{"compound": "Al2P", "space_group": "#164", "method": "LDA", "softest optical mode frequency at q = 0 (negative if unstable) [cm-1]": 114.1}
{"compound": "Al2Ga2B2Sb5P", "space_group": "#5", "method": "LDA", "mean atomic volume [Å³ per atom]": 22.8}
{"compound": "Bi2In2Se5", "space_group": "#164", "system": "-4.5% biaxial strain in the (0001) plane", "method": "SevenNet-0+D3(BJ) (machine-learned potential)", "energy difference ΔE with respect to the unstrained lattice [meV/atom]": 18.37, "average in-plane stress (σ_xx + σ_yy)/2 (tensile > 0) [GPa]": -2.453}
{"compound": "TiZrMgO5", "space_group": "#36", "system": "at 8 GPa", "method": "PBEsol+DMFT", "maximum long-time d-shell magnetic moment in the paramagnetic phase [μB]": 0.035, "largest instantaneous d-electron local moment [μB]": 1.171}
{"compound": "V6CN2", "space_group": "#149", "system": "on the lattice of Ta6CN2", "method": "HSE12", "D(E) averaged from about 0.2 eV below to about 0.2 eV above E_F [states/eV per atom]": 0.366}
{"compound": "Pd3CuW2", "space_group": "#25", "system": "on the lattice of W2PtPd3", "method": "MGGAC", "D(E) averaged from about 0.2 eV below to about 0.2 eV above E_F [states/eV per atom]": 0.559}
{"compound": "LiSr2NS", "space_group": "P4/mmm", "method": "r2SCAN", "ΔH_f [eV per atom]": -1.31}
{"compound": "TaRbN2", "space_group": "#166", "method": "PBEsol", "hole effective mass (harmonic mean over directions) [m_0]": 0.338}
{"compound": "Cd3MgS3Te", "space_group": "R3m", "method": "GW (G0W0@r2SCAN)", "theoretical E_g (direct) [eV]": 2.256}
{"compound": "Li2KRbSe2", "space_group": "#99", "method": "PBEsol", "CBM effective mass [m_0]": 0.26}
{"compound": "ScLiTe2", "space_group": "#166", "method": "PET-MAD-S 1.6 (machine-learned potential)", "bulk elastic modulus [GPa]": 38}
{"compound": "AlZn2Au3", "space_group": "#65", "system": "at 5 GPa", "method": "HSE06", "theoretical energy gap [eV]": 0.00}
{"compound": "ordered Si0.5Ge0.375Sn0.125", "space_group": "#8", "system": "-3% biaxial strain in the (001) plane", "method": "PBEsol", "remark": "without LO-TO splitting", "maximum zone-center phonon frequency (no LO-TO splitting) [cm-1]": 503}
{"compound": "PbCs2Cl2At2", "space_group": "#139", "system": "-2% uniaxial strain along [110]", "method": "r2SCAN", "cell length a [Å]": 5.704, "lattice constant c [Å]": 19.50, "theoretical density [g/cm³]": 5.048, "mean nearest-neighbour (NN) spacing [Å]": 3.240, "shortest At–X distance (X in the first shell) [Å]": 3.296, "distance from At to its farthest first-shell neighbor [Å]": 3.296}
{"compound": "Cd3Mg2Se3S2", "space_group": "#8", "method": "r2SCAN", "bulk elastic modulus [GPa]": 54}
{"compound": "InRh3", "space_group": "#139", "method": "PBEsol", "ΔH_f [eV per atom]": -0.16}
{"compound": "GaRhV", "space_group": "#107", "method": "HSE03", "D(E) averaged from about 0.2 eV below to about 0.2 eV above E_F [states/eV per atom]": 0.561, "mean magnitude of the group velocity on the Fermi surface [10⁵ m/s]": 4.022}
{"compound": "BaIr2Ni", "space_group": "R-3m", "method": "HSE06", "D(E) averaged from about 0.2 eV below to about 0.2 eV above E_F [states/eV per atom]": 0.433, "mean magnitude of the group velocity on the Fermi surface [10⁵ m/s]": 1.900}
{"compound": "B2NP", "space_group": "#26", "method": "PBEsol", "bulk elastic modulus [GPa]": 235}
{"compound": "ZrHf2S2Se4", "space_group": "#156", "method": "r2SCAN+D3(BJ)", "mean atomic volume [Å³ per atom]": 24.4}
{"compound": "CuZnCa4O6", "space_group": "#12", "method": "PBEsol+SOC", "net magnetization [μ_B/atom]": 0.08}
{"compound": "Ba3Sr3P3ICl2", "space_group": "Cm", "method": "r2SCAN", "max. Γ phonon freq. (computed cell) [cm-1]": 248.9, "ΔH_mix relative to BaSrPCl (R3m) and BaSrPI (R3m) [meV/atom]": 15.8}
{"compound": "In2Cd3ZnP2N8", "space_group": "#1", "method": "PBEsol", "polycrystalline transverse sound velocity [km s⁻¹]": 3.150, "θ_D from the mean sound velocity [K]": 449.0}
{"compound": "Au2HPS4", "space_group": "#1", "method": "PBEsol", "CBM effective mass [m_0]": 0.81}
{"compound": "Ni2PtSi4", "space_group": "#166", "system": "at 9 GPa", "method": "r2SCAN+rVV10", "mean atomic volume [Å³ per atom]": 12.9}
{"compound": "Sc2MgB6", "space_group": "#191", "method": "r2SCAN+SOC", "D(E) averaged from about 0.2 eV below to about 0.2 eV above E_F [states/eV per atom]": 0.189}
{"compound": "GaB4P5", "space_group": "#160", "method": "PBEsol", "remark": "without LO-TO splitting", "maximum zone-center phonon frequency (no LO-TO splitting) [cm-1]": 778}
{"compound": "AlB2-type ZrB2", "system": "-1% biaxial strain in the (10-10) plane", "method": "PBEsol", "softest optical mode frequency at q = 0 (negative if unstable) [cm-1]": 468.0}
{"compound": "CuAg2", "space_group": "#140", "method": "SCAN", "remark": "doubtful: it includes the strain energy of another functional's geometry", "ΔH_f [eV per atom]": 0.12}
{"compound": "Al5W", "space_group": "#155", "system": "+2.4% uniaxial strain along [1-100]", "method": "PET-MAD-S 1.6 (machine-learned potential)", "energy difference ΔE with respect to the unstrained lattice [meV/atom]": 4.232, "longitudinal stress in uniaxial tension (+) or compression (−) [GPa]": 3.595}
{"compound": "ordered Mg0.8Zn0.2S", "space_group": "#119", "method": "HSE06", "remark": "doubtful: it includes the strain energy of another functional's geometry", "ΔH_f [eV per atom]": -1.42}
{"compound": "Bi2VSbO8", "space_group": "I-4", "method": "PBEsol", "softest optical mode frequency at q = 0 (negative if unstable) [cm-1]": 63.19, "relative permittivity ε_r (electronic contribution, averaged over directions)": 6.657, "orientationally averaged refractive index in the long-wavelength limit": 2.580, "refractive index difference n_e − n_o": -0.099}